Fm-3m Al(111) on P-3m1 MgBe2N2(0001), fit 4 by r²SCAN+rVV10 (remark: this method failed a lab check: work of separation) -> ideal work of separation (W_sep) 0.827 J m⁻²
P-4m2 AlInAs2 (001) [zincblende (100)] on top of Pnnm FeAs2 (101) by r²SCAN+rVV10 -> ideal work of separation (W_sep) 1.34 J m⁻², minimum distance across the interface d_min 2.48 Å, interfacial dipole -0.718 eV
Pca21 Bi2MoO6 (120) on top of P3221 SiO2 (10-10) by r²SCAN+rVV10 -> minimum distance across the interface d_min 1.63 Å
Fm-3m TiN (100)/R-3m CuCrO2 (01-12) interface, lattice match 2 by r²SCAN+rVV10 with HSE06 band edges (remark: this method failed a lab check: a barrier's change between two metals on one substrate) -> E_c − E_F at the interface 0.869 eV, E_F − E_v at the interface 2.39 eV
Fm-3m Ir (100)/I-42d MgGeAs2 (001) interface by r²SCAN+rVV10 with HSE06 band edges (remark: this method failed a lab check: a barrier's change between two metals on one substrate) -> E_c − E_F at the interface 1.10 eV, E_F − E_v at the interface 0.418 eV
Mn4Fe3Al [Immm] by r2SCAN -> work of adhesion W_ad on Mg(0001) (r2SCAN) 2.30 J m⁻², wetting ratio W_ad/2γ with Mg(0001) (r²SCAN) 1.886
MoTeS/HfSe2 van der Waals heterostructure by r²SCAN+rVV10 with HSE06 band edges -> CBM of MoTeS relative to HfSe2 0.0163 eV
BaTiO3/BaZr0.25Ti0.75O3 on SmScO3(001) by a dielectric-dependent hybrid+SOC -> VBM of BaTiO3 relative to BaZr0.25Ti0.75O3 0.430 eV, theoretical bandgap of BaTiO3 3.20 eV, theoretical bandgap of BaZr0.25Ti0.75O3 3.46 eV
Fm-3m Na2Te(110) on F-43m InP(110) by r²SCAN+rVV10 with HSE06 band edges -> VBM of Na2Te relative to InP -0.602 eV, CBM of Na2Te relative to InP 0.736 eV
Fm-3m PbTe(100) on C2/c Y2SiO5(10-1) by r²SCAN+rVV10 with HSE06 band edges -> VBM of PbTe relative to Y2SiO5 3.51 eV, CBM of PbTe relative to Y2SiO5 -2.67 eV
I4/mmm MoSi2 (001) on top of Fm-3m HfN (100) by r²SCAN+rVV10 -> ideal work of separation (W_sep) 3.05 J m⁻², minimum distance across the interface d_min 2.69 Å, contact potential difference (CPD) 2.37 eV
P4/nmm Ba2OTe(001) on Pm-3m Ca3BiN(100) by r²SCAN+rVV10 -> ideal work of separation (W_sep) 0.628 J m⁻², minimum distance across the interface d_min 2.66 Å, interfacial dipole -0.386 eV
P4132 Nb3Al2C (100) on top of Pbca HfO2 (010) by r²SCAN+rVV10 -> minimum distance across the interface d_min 1.83 Å, interfacial dipole -0.0920 eV
C2/m CuAl(001) on P4/nmm ThOS(001) by r²SCAN+rVV10 (remark: this method failed a lab check: work of separation) -> ideal work of separation (W_sep) 1.16 J m⁻²
P63/mmc MoTe2 (0001) on top of P42/nmc HfO2 (101) by r²SCAN+rVV10 -> ideal work of separation (W_sep) 0.525 J m⁻², minimum distance across the interface d_min 3.25 Å, interfacial dipole -0.590 eV
Fm-3m Al(110) on R-3m SrCN2(01-12), fit 2 by r²SCAN+rVV10 (remark: this method failed a lab check: work of separation) -> ideal work of separation (W_sep) 0.654 J m⁻²
diplatinum silicide [I4/mmm] by r2SCAN -> formation energy per atom -0.77 eV/atom; vs observed: formation enthalpy = -213.4 kJ/mol
Sc3Si5–Ge (111) interface by r2SCAN -> interface energy 0.303 J m⁻²
Fm-3m LaN (100) on top of Pnma CaTiO3 (010) by r²SCAN+rVV10 -> ideal work of separation (W_sep) 3.37 J m⁻², minimum distance across the interface d_min 2.02 Å, interfacial dipole -2.30 eV
Fm-3m RbCl (110) on top of I4/mmm Dy2O2Te (101) by r²SCAN+rVV10 -> ideal work of separation (W_sep) 0.556 J m⁻², minimum distance across the interface d_min 2.74 Å, interfacial dipole -0.324 eV
Pnma BaCl2 (100) on top of Pm-3m BaSnO3 (100) by r²SCAN+rVV10 -> ideal work of separation (W_sep) 0.819 J m⁻², minimum distance across the interface d_min 2.55 Å, interfacial dipole 1.70 eV
Fm-3m Al (110) on top of P21/c LaTaO4 (100) by r²SCAN+rVV10 -> minimum distance across the interface d_min 1.82 Å, interfacial dipole 1.78 eV
Ga0.3125Al0.6875N/GaN interface, (10−10) orientation, at the in-plane lattice constant of GaN by HSE06+SOC (remark: this method failed a lab check: barrier for holes) -> VBM of Ga0.3125Al0.6875N relative to GaN -0.360 eV
MoSeS/MoTeS van der Waals heterostructure by r²SCAN+rVV10 with HSE06 band edges -> CBM of MoSeS relative to MoTeS 0.371 eV
P63/mmc Mg (10-11) on top of Fm-3m HoN (100) by r²SCAN+rVV10 (remark: this method failed a lab check: work of separation) -> ideal work of separation (W_sep) 1.19 J m⁻²
Pna21 CdP2(100) on Fd-3m Si(110) by r²SCAN+rVV10 -> ideal work of separation (W_sep) 1.44 J m⁻², minimum distance across the interface d_min 2.34 Å, interfacial dipole -1.05 eV
I4/mcm TiSb2 (112)/R-3 ZnPtF6 (01-12) interface by r²SCAN+rVV10 with HSE06 band edges (remark: this method failed a lab check: a barrier's change between two metals on one substrate) -> E_c − E_F at the interface 0.616 eV, E_F − E_v at the interface 3.65 eV
Fm-3m CaF2 (111)/P4/nmm SnO (001) heterostructure, lattice match 2 by r²SCAN+rVV10 with HSE06 band edges -> VBM of CaF2 relative to SnO -5.58 eV, CBM of CaF2 relative to SnO 3.67 eV
Fm-3m Ag (111) on top of R-3c ScBO3 (10-14) by r²SCAN+rVV10 (remark: this method failed a lab check: work of separation) -> ideal work of separation (W_sep) 0.617 J m⁻²
I4/mcm CuAl2 (101) on top of Pm-3m TbMg (100) by r²SCAN+rVV10 -> ideal work of separation (W_sep) 2.69 J m⁻², minimum distance across the interface d_min 2.76 Å, contact potential difference (CPD) 1.78 eV
P-3m1 PtTe2 (0001)/C2/c LaNbO4 (22-1) interface by r²SCAN+rVV10 with HSE06 band edges (remark: this method failed a lab check: a barrier's change between two metals on one substrate) -> E_c − E_F at the interface 1.99 eV, E_F − E_v at the interface 3.27 eV
Cmcm ZrSi2 (001) on top of P6/mmm LaCu2 (0001) by r²SCAN+rVV10 -> ideal work of separation (W_sep) 3.00 J m⁻², minimum distance across the interface d_min 2.24 Å, contact potential difference (CPD) 0.123 eV